DFT results

formula  space group  system  functional  remark  result
bare TiN(100)  -  MoO2Cl2 adsorbed on a full inhibitor layer of diethyl sulfide (bound by Et2S → C2H5S* + C2H5*; 2.2 per nm²), less one molecule per cell,, 1.78 nm² cell  transition-state theory on rev-vdW-DF2//r2SCAN+rVV10  not checked against measurements; with estimated vibrations  Arrhenius activation energy for molecular desorption (400 °C) 3.80 eV; log10 k_des (k_des in s⁻¹) for desorption of the intact molecule at 250 °C -17.5; log10 k_des (k_des in s⁻¹) for desorption of the intact molecule at 400 °C -9.3; log10 k_des (k_des in s⁻¹) for desorption of the intact molecule at 550 °C -4.2
decomposition of adsorbed MoO(CH₃)Cl₃ to adsorbed MoOCl₃ and adsorbed CH₃ on the Mo(111) surface  -  -  harmonic transition-state theory on rev-vdW-DF2  this method missed its lab check on barriers; only an estimate, as no saddle converged; a reactant or product has no intact minimum; further bonds break past the saddle  base-10 logarithm of the forward reaction rate constant in s⁻¹ at 200 °C 4.1; base-10 logarithm of the forward reaction rate constant in s⁻¹ at 300 °C 5.9; base-10 logarithm of the forward reaction rate constant in s⁻¹ at 400 °C 7.2
alpha-quartz silicon dioxide  P3₂21, #154  vacancy–Ge complex (V_O–Ge_Si), charge +1, spin 1/2, about C1 symmetry, nucleus: Si with 4 O at 1.61 to 1.62 Å, 3.11 Å from the atom with the most spin  DFT-HSE06  this charge is never the stable one; the isotropic part lacks core polarization  ²⁹Si principal hyperfine coupling constant (smallest in magnitude) -25.9 MHz; intermediate-magnitude principal value of the ²⁹Si hyperfine tensor -25.9 MHz; silicon-29 hyperfine interaction along the principal axis of strongest coupling -32.9 MHz
thermal ALD of CoAl on Al/Co-terminated CoAl(110) from Co(iPr-dad)2, then AlH(CH3)2  -  doses: 10 Pa for 2 s then 100 Pa for 10 s, with 5 s purges, iPr-dad: 1,4-diisopropyl-1,4-diazabutadiene  a mean-field microkinetic model on rev-vdW-DF2 (worse than guessing on published processes)  this model missed its lab check; the model has no sink for the precursor's carbon, so any that stays limits growth; the cycles deposit an excess of the co-reactant's metal, with solid C favoured; the co-reactant alone keeps depositing its own metal  net Al GPC at 200 °C 2.7 atoms/nm²; net Co GPC at 200 °C 0.00 atoms/nm²; net Al GPC at 300 °C 520 atoms/nm²; net Co GPC at 300 °C 0.00 atoms/nm²